Calculated properties

With hybrid DFT (HSE06), we obtain for PbGe<sub>2</sub>Se<sub>3</sub> in #63 (remark: doubtful: the cell and its end members may not have kept one structure) an excess enthalpy over a mechanical mixture of P63/mmc PbSe and P63/mmc GeSe of 19.93 meV per atom.